Simulation summary

| formula | symmetry | case | functional | remark | manganese-55 quadrupolar coupling constant [MHz] |
|---|---|---|---|---|---|
| BN | No. 216 | Mn_{B} center, charge -1, spin 5/2, about Td symmetry, nucleus: Mn with 4 N at 1.86 Å, part of the defect and with the most spin | r2SCAN on HSE06 geometries | not checked against measurements | 0.00 |
| wurtzite GaN | - | Mn_{Ga}–Sn_{Ga} pair, charge +1, spin 2, about C1 symmetry, nucleus: Mn with 4 N at 1.94 to 2.06 Å, part of the defect and with the most spin | r2SCAN on HSE06 geometries | not checked against measurements | 61.2 |
| monoclinic ZrO2 | No. 14 | Mn_{Zr} center, charge -2, spin 5/2, about C1 symmetry, nucleus: Mn with 7 O at 2.09 to 2.45 Å, part of the defect and with the most spin | DD-PBE0 on HSE06 geometries | not checked against measurements | 17.3 |